crystal	symmetry	case	method	remark	¹⁷O HFC principal value A$_{ii}$ (lowest in magnitude) [MHz]	oxygen-17 hyperfine interaction tensor eigenvalue with the middle absolute value [MHz]	oxygen-17 hyperfine interaction tensor eigenvalue farthest from zero [MHz]	core contribution to the ¹⁷O Fermi contact term [MHz]
HfO2	Pca21	Al on Hf's site next to N on O's site, charge +1, spin 1/2, on the O site with 3 Hf at a mean 2.10 Å, about C1 symmetry, nucleus: O with 1 Al at 1.93 Å and 2 Hf at 2.05 to 2.12 Å, 2.67 Å from the atom with the most spin	HSE	the electron may be partly the host's own	-2.09	-2.24	-11.5	2.22